Simulation summary

## the reaction Pt(CO)* → Pt* + CO* on Si-terminated PtSi(011) (axes b < a < c) precovered with 5.1 Cl per nm², 1.58 nm² cell
harmonic transition-state theory on RPBE//rev-vdW-DF2 results
remark: the surface itself rearranges
log10 of the forward rate constant in s⁻¹ (200 °C): -4.8
log10 of the forward rate constant in s⁻¹ (300 °C): -1.9
log10 of the forward rate constant in s⁻¹ (400 °C): 0.1
log10 of the backward rate constant in s⁻¹ (300 °C, per site at unit coverages): 12.7

## bond-breaking step RhCl(CO)2* → Rh(CO)2* + chlorine adatom on rhodium (211) with a preadsorbed CH3 density of 7.5 nm⁻², supercell area of 1.07 nm²
harmonic transition-state theory on rev-vdW-DF2 results
remark: this method missed its lab check on clean surfaces' barriers; the layer rearranges into a higher form than its reference, and a lower one may exist; the barrier may be too high, as the path starts above the reactants' lowest state; the saddle has no imaginary mode on a rigid slab; may be too fast, as any rise to the separated fragments isn't counted
log10 of the forward rate constant in s⁻¹ (200 °C): 9.1
log10 of the forward rate constant in s⁻¹ (300 °C): 9.7
log10 of the forward rate constant in s⁻¹ (400 °C): 10.1

## Ir(CH2CHCH2)(CO)3* → Ir(CH2CHCH2)(CO)2* + CO* on Ir(111) with 5.6 CO/nm² preadsorbed, supercell area of 1.61 nm²
harmonic transition-state theory on r2SCAN+rVV10//rev-vdW-DF2 results
remark: the same calculation in rev-vdW-DF2 missed its lab check on clean surfaces' barriers; a bond is so stretched that an adsorbate may be little more than its pieces; a ligand is bound by another atom than usual; an adsorbed state may be short-lived; the barrier may be far too high, as the path may not begin at the reactant's lowest pose; may be too fast, as any rise to the separated fragments isn't counted
log10 of the forward rate constant in s⁻¹ (200 °C): 4.6
log10 of the forward rate constant in s⁻¹ (300 °C): 6.1
log10 of the forward rate constant in s⁻¹ (400 °C): 7.2

## the reaction SiH2Cl2* → SiH2Cl* + Cl* on Ru/Si-terminated CsCl-type RuSi(110) precovered with 16.5 Ru per nm², 0.97 nm² cell
harmonic transition-state theory on r2SCAN+rVV10//rev-vdW-DF2 results
remark: the same calculation in rev-vdW-DF2 missed its lab check on clean surfaces' barriers; the program warned about an electronic state; an adsorbed state may be short-lived; it may split as it lands; the surface itself rearranges; a lower path, on which other bonds change too, may exist; the path may rise further; only an estimate, as no saddle converged
log10 of the forward rate constant in s⁻¹ (200 °C): 6.6
log10 of the forward rate constant in s⁻¹ (300 °C): 7.7
log10 of the forward rate constant in s⁻¹ (400 °C): 8.5

## reaction Ru(dmpd)2* → Ru(dmpd)* + dmpd* on Ru(10-15) precovered with 5.9 NH per nm², 1.69 nm² cell, dmpd: 2,4-dimethylpentadienyl
harmonic transition-state theory on rev-vdW-DF2 results
remark: this method missed its lab check on clean surfaces' barriers; the layer rearranges into a higher form than its reference, and a lower one may exist; the search may have missed a lower arrangement of the layer; may be too fast, as any rise to the separated fragments isn't counted; DFT didn't follow the whole path
log10 of the forward rate constant in s⁻¹ (200 °C): 11.2
log10 of the forward rate constant in s⁻¹ (300 °C): 11.7
log10 of the forward rate constant in s⁻¹ (400 °C): 12.0
log10 of the reaction probability per collision from the gas (300 °C, if the layer doesn't block it): 0.0

## the reaction SiN(CH3)2* → N(CH3)2* + Si* on Mo/Si-terminated tetragonal MoSi2(110)
harmonic transition-state theory on RPBE//rev-vdW-DF2 results
log10 of the forward rate constant in s⁻¹ (200 °C): 7.2
log10 of the forward rate constant in s⁻¹ (300 °C): 8.2
log10 of the forward rate constant in s⁻¹ (400 °C): 9.0
log10 of the backward rate constant in s⁻¹ (300 °C, per site at unit coverages): 5.9

## reaction Hf(N(CH3)2)2(NH3)(Cp)* → Hf(N(CH3)2)2(Cp)* + NH3* on Hf/N-terminated HfN(100)
harmonic transition-state theory on rev-vdW-DF2 results
remark: this method missed its lab check on barriers
log10 of the forward rate constant in s⁻¹ (200 °C): 11.7
log10 of the forward rate constant in s⁻¹ (300 °C): 12.2
log10 of the forward rate constant in s⁻¹ (400 °C): 12.5
log10 of the backward rate constant in s⁻¹ (300 °C, per site at unit coverages): 3.1

## Si3H8* → SiH3SiH2SiH2* + H* on Si-terminated C54-TiSi2(111) with preadsorbed N(CH3)2 at 3.7 nm⁻², supercell area of 1.36 nm²
harmonic transition-state theory on RPBE//rev-vdW-DF2 results
remark: an adsorbed state may be short-lived; it may split as it lands; the surface itself rearranges; the layer rearranges into a higher form than its reference, and a lower one may exist; the reactant is unbound in this method, so this means little
log10 of the forward rate constant in s⁻¹ (200 °C): -7.6
log10 of the forward rate constant in s⁻¹ (300 °C): -4.4
log10 of the forward rate constant in s⁻¹ (400 °C): -2.2

## reaction Al(CH3CH(CH2)CH3)2(hfac)* → Al(CH3CH(CH2)CH3)(hfac)* + CH3CH(CH2)CH3* on Al/Cu-terminated θ-CuAl2(101), hfac: hexafluoroacetylacetonate
harmonic transition-state theory on RPBE//rev-vdW-DF2 results
remark: the surface itself rearranges; the barrier may be far too high, as the top wasn't joined to the reactant; no saddle, as the path falls straight to the products; further bonds break past the saddle; the reactant is unbound in this method, so this means little
log10 of the forward rate constant in s⁻¹ (200 °C): 9.6
log10 of the forward rate constant in s⁻¹ (300 °C): 10.2
log10 of the forward rate constant in s⁻¹ (400 °C): 10.6

## surface reaction CF3C(O)CHC(CF2)OH* → CF2C(O)CHC(CF3)O* + H* over η2-CuAl(001) (Al/Cu termination, b < c < a setting)
harmonic transition-state theory on r2SCAN+rVV10//rev-vdW-DF2 results
remark: the same calculation in rev-vdW-DF2 missed its lab check on barriers; the surface itself rearranges
log10 of the forward rate constant in s⁻¹ (200 °C): 7.4
log10 of the forward rate constant in s⁻¹ (300 °C): 8.4
log10 of the forward rate constant in s⁻¹ (400 °C): 9.1
log10 of the backward rate constant in s⁻¹ (300 °C, per site at unit coverages): -1.2

## bond-breaking step NH3* → NH2* + hydrogen adatom on molybdenum (321) with a preadsorbed CH2CHCH2 density of 2.7 nm⁻², supercell area of 1.11 nm²
harmonic transition-state theory on r2SCAN+rVV10//rev-vdW-DF2 results
remark: the same calculation in rev-vdW-DF2 missed its lab check on clean surfaces' barriers
log10 of the forward rate constant in s⁻¹ (200 °C): 7.8
log10 of the forward rate constant in s⁻¹ (300 °C): 8.5
log10 of the forward rate constant in s⁻¹ (400 °C): 9.0
log10 of the backward rate constant in s⁻¹ (300 °C, per site at unit coverages): -4.0

## the reaction Al(CH3)2Cl* → Al(CH3)Cl* + CH3* on Al/Sc-terminated Al3Sc(111) precovered with 2.5 (MeCp) per nm², 2.03 nm² cell
harmonic transition-state theory on rev-vdW-DF2 results
remark: this method missed its lab check on clean surfaces' barriers; the surface itself rearranges; the layer rearranges into a higher form than its reference, and a lower one may exist; may include a further rebuilding of the surface; may be too fast, as any rise to the separated fragments isn't counted
log10 of the forward rate constant in s⁻¹ (200 °C): 6.3
log10 of the forward rate constant in s⁻¹ (300 °C): 7.3
log10 of the forward rate constant in s⁻¹ (400 °C): 8.1

## bond-breaking step that turns adsorbed CH3C(CH)C(CH)CH3 into adsorbed CH3C(C)C(CH)CH3 plus hydrogen adatom on Al/Ru-terminated RuAl(110)
harmonic transition-state theory on optB88-vdW//rev-vdW-DF2 results
remark: the same calculation in rev-vdW-DF2 missed its lab check on barriers
log10 of the forward rate constant in s⁻¹ (200 °C): 12.4
log10 of the forward rate constant in s⁻¹ (300 °C): 12.6
log10 of the forward rate constant in s⁻¹ (400 °C): 12.7
log10 of the backward rate constant in s⁻¹ (300 °C, per site at unit coverages): 8.3

## the reaction Co(tmeda)Cl* → CoCl* + tmeda* on Co/Si-terminated CoSi2(110), tmeda: tetramethylethylenediamine
harmonic transition-state theory on r2SCAN+rVV10//rev-vdW-DF2 results
remark: the same calculation in rev-vdW-DF2 missed its lab check on barriers; DFT didn't follow the whole path
log10 of the forward rate constant in s⁻¹ (200 °C): 5.0
log10 of the forward rate constant in s⁻¹ (300 °C): 6.4
log10 of the forward rate constant in s⁻¹ (400 °C): 7.3
log10 of the backward rate constant in s⁻¹ (300 °C, per site at unit coverages): 0.1

## reaction AlFI3* → AlI3* + F* on Al-terminated D023-ZrAl3(110)
harmonic transition-state theory on rev-vdW-DF2 results
remark: this method missed its lab check on barriers; DFT didn't follow the whole path
log10 of the forward rate constant in s⁻¹ (200 °C): 5.8
log10 of the forward rate constant in s⁻¹ (300 °C): 7.0
log10 of the forward rate constant in s⁻¹ (400 °C): 7.9
log10 of the backward rate constant in s⁻¹ (300 °C, per site at unit coverages): 0.0

## elementary step BHOC(CH3)(CHC(CH3)(O))(ads) → acac(ads) + BH(ads) on the Pt(111) surface, acac: acetylacetonate
harmonic transition-state theory on r2SCAN+rVV10//rev-vdW-DF2 results
remark: the same calculation in rev-vdW-DF2 missed its lab check on barriers
log10 of the forward rate constant in s⁻¹ (200 °C): 2.1
log10 of the forward rate constant in s⁻¹ (300 °C): 4.0
log10 of the forward rate constant in s⁻¹ (400 °C): 5.3
log10 of the backward rate constant in s⁻¹ (300 °C, per site at unit coverages): 7.4

## splitting of surface-bound IrF6 into surface-bound IrF5 and F on the Al/Ir-terminated (110) face of IrAl already carrying 15.6 adsorbed iridium atoms per square nanometer, supercell area of 1.02 nm²
harmonic transition-state theory on optB88-vdW//rev-vdW-DF2 results
remark: the same calculation in rev-vdW-DF2 missed its lab check on clean surfaces' barriers; DFT didn't follow the whole path; may be too fast, as any rise to the separated fragments isn't counted
log10 of the forward rate constant in s⁻¹ (200 °C): 6.1
log10 of the forward rate constant in s⁻¹ (300 °C): 7.2
log10 of the forward rate constant in s⁻¹ (400 °C): 8.0
log10 of the reaction probability per collision from the gas (300 °C): 0.0

## splitting of Al(CH3)2* into Al(CH3)* and CH3* on the NiAl(100) surface with aluminum as the outermost layer
harmonic transition-state theory on r2SCAN+rVV10//rev-vdW-DF2 results
remark: the same calculation in rev-vdW-DF2 missed its lab check on barriers
log10 of the forward rate constant in s⁻¹ (200 °C): 10.8
log10 of the forward rate constant in s⁻¹ (300 °C): 11.1
log10 of the forward rate constant in s⁻¹ (400 °C): 11.3
log10 of the backward rate constant in s⁻¹ (300 °C, per site at unit coverages): 3.4